formula; system; method; remark; result
iodine abstraction by the Si-terminated CoSi2(111) surface (SiI2N(C(CH3)(NCH(CH3)2))(CH(CH3)2)* → SiIN(C(CH3)(NCH(CH3)2))(CH(CH3)2)* + I*); -; harmonic transition-state theory on optB88-vdW//rev-vdW-DF2; the same calculation in rev-vdW-DF2 missed its lab check on barriers; "decadic logarithm of the forward rate coefficient in s⁻¹ at 200 °C 12.0; decadic logarithm of the forward rate coefficient in s⁻¹ at 300 °C 12.1; decadic logarithm of the forward rate coefficient in s⁻¹ at 400 °C 12.3; log10 of the backward rate constant in site⁻¹ s⁻¹ at 300 °C and unit coverages 6.7"
amorphous Si3N4 with 4.3×10¹⁴ cm⁻² NH2 and 4.3×10¹⁴ cm⁻² NH; "reaction N-H* + HfI4 → N-HfI3* + HI at a full inhibitor layer of acetylacetone (enol) (bound by Hacac + NH2* → C5H7O2* + NH3; 3.4 per nm²), less one molecule per cell,, in-plane cell area 1.16 nm², pressure of the gas 10 Pa"; transition-state theory on optB88-vdW//r2SCAN+rVV10; "not checked against measurements; from a constrained structure, not a true saddle; its edge-sharing tetrahedra may be unusually reactive; one patch of a glass that a learned potential made; the slab has a lower form; with estimated vibrations"; "log10(net TOF / s⁻¹) at 150 °C, without competing reactions -25.7; log10(net TOF / s⁻¹) at 250 °C, without competing reactions -18.6; log10(net TOF / s⁻¹) at 350 °C, without competing reactions -14.9"
hydroxylated bixbyite In2O3(111) slab carrying 3.4 bridge-bonded OH per nm²; "band of the bend of OH bonded to three In (the lower in wavenumber of 2 such; one mode per cell) at the reacting site after the step O-H* + MoO2Cl2 → O-MoO2Cl* + HCl, 1.8 nm² per periodic cell"; DFT-PBEsol; "not checked against measurements; noisy force constants; the product may have lower forms"; integrated IR absorption intensity per cell, polarised along the surface normal 2.3 km/mol
gas-phase dissociation Zn(vinyl)2 → Zn(vinyl) + C2H3; -; B2GP-PLYP-D3(BJ)//ωB97X-D3(BJ); not checked against measurements; bond dissociation energy D_0 3.51 eV
reaction HI* → H* + I* on Mo/N-terminated β-Mo2N(001); -; harmonic transition-state theory on rev-vdW-DF2; this method missed its lab check on barriers; "decadic logarithm of the forward rate coefficient in s⁻¹ at 200 °C 11.8; decadic logarithm of the forward rate coefficient in s⁻¹ at 300 °C 12.0; decadic logarithm of the forward rate coefficient in s⁻¹ at 400 °C 12.1; log10 of the backward rate constant in site⁻¹ s⁻¹ at 300 °C and unit coverages -8.4; reactive sticking coefficient at 300 °C (log10) 0.0"
the reaction SiCl3CH3* → SiCl2CH3* + Cl* on Ni(111); -; RPBE//rev-vdW-DF2; the reactant is unbound in this method, so this means little; activation barrier relative to the adsorbed reactant 0.92 eV
gas-phase reaction SiMe3(SMe) → SiMe3 + SMe; -; CCSD(T)//PBE0-D3(BJ); not checked against measurements; ΔH_diss(298 K) of the bond 372.7 kJ/mol
zinc monoselenide; Ta dopant on a Zn site; DD-RSH-CAM; -; "q_max (stable charge states) 3 e; lowest charge state that is stable 0.00 e"
low-density amorphous structure of InGaZnO4 at 5.24 grams per cubic centimetre; O atom (neighbours Ga at 1.86 Å (which has 4 O), Ga at 1.90 Å (4 O), Zn at 2.03 Å (4 O), Zn at 2.27 Å (4 O)), defect-free, melt-quenched sample 7; HSE06 ΔSCF on r2SCAN geometries; "not checked against measurements; a learned potential made the glass"; O 1s binding energy relative to the average for oxygen in the defect-free film 0.61 eV
near-interface dangling-bond defect on a C atom bonded to three Si atoms, in SiO2 on the polar (0001)/(000-1) surfaces of 4H-SiC; 0.8 Å into the 4H-SiC from interface 2, the C face, (000-1), of 4H-SiC against SiO2, total charge +1, reaction: C-H + H on an anion → bare C + H2; HISS + transition-state theory with a kT/h prefactor; "one path at one site in one model; the same calculation in HSE06 missed its lab check"; "log10(k_f/s⁻¹) with zero-point energy correction at 125 °C -36.8; log10(k_f/s⁻¹) with zero-point energy correction at 400 °C -16.3; log10 of the ZPE-corrected reverse rate constant in s⁻¹ at 125 °C 7.2; log10 of the ZPE-corrected reverse rate constant in s⁻¹ at 400 °C 9.8"
bare Mo(110); "reaction MoCp2H2 → C10H11Mo* + H* (by C-H scission; MoCp2H2 = bis(cyclopentadienyl)dihydridomolybdenum) at a full inhibitor layer of acetylacetone (enol) (bound by Hacac → C5H7O2* + ½ H2; 3.3 per nm²), 1.54 nm² cell"; rev-vdW-DF2//r2SCAN+rVV10; "not checked against measurements; a product has no bond to the surface, and might desorb"; adsorbed-product state energy with respect to the isolated reactants 1.42 eV
gas-phase dissociative ionization e⁻ + Ir(C5Me5)(C2H4)2 → Ir(C2H4)2⁺ + C5Me5 + 2 e⁻; -; ωB97M-V//ωB97X-D3(BJ); "not checked against measurements; a ground state's spin is unsure"; thermodynamic threshold (T = 0 K) 11.48 eV
gallium mononitride; La dopant on a Ga site, electrically neutral; DFT-r2SCAN; -; "on-site spring constant k_min of lanthanum in the most compliant direction 16.9 eV/Å²; middle eigenvalue of the on-site force-constant matrix of La 17.6 eV/Å²; maximum principal value of the onsite force-constant tensor Φ_ii of the lanthanum atom 17.6 eV/Å²"
the gas-phase dissociative ionization e⁻ + 1-C4F8 → C2F5⁺ + C2F3 + 2 e⁻; parent molecule: octafluoro-1-butene; B2GP-PLYP-D3(BJ)//ωB97X-D3(BJ); this method's mean absolute error is over its lab check's limit; thermodynamic threshold (T = 0 K) 13.80 eV
reaction Ru(EtCp)2* + O* → Ru(EtCp)* + cyclo[C(CH2CH3)(O)CHCHCHCH]* on Ru(0001); -; RPBE//rev-vdW-DF2; this method puts whole depositions too far uphill; reaction energy with each species adsorbed separately -0.30 eV
amorphous In-Ga-Zn-O (In:Ga:Zn = 1:1:4); "Zn atom (bonded to 4 O; 3.05 Å from the defect) at an O vacancy holding one H (charge -1; as H on metal; the missing O was bonded to 1 In, 1 Ga and 2 Zn; nearest metals Zn at 1.6 Å, In at 1.6 Å, Zn at 2.1 Å, Zn at 2.4 Å and Ga at 2.9 Å)"; LAK on r2SCAN geometries; "such values missed their lab check; a learned potential made the glass; it may ionize in a larger cell; metals trap two of the electrons, and in HSE06 such forms are almost never as stable as charge +1"; zinc-67 quadrupolar coupling C_Q 14.5 MHz